[WC] Mn5Rh [P-62m] (remark: doubtful: it includes the strain energy of another functional's geometry): formation energy = 0.0 eV per atom
[PBEsol] CrPd14Ga [P4/mmm]: density of states within about 0.4 eV of the Fermi level = 1.248 states/eV per atom, spin polarisation near the Fermi level = 16.64 %, largest spin moment on one atom = 2.756 μB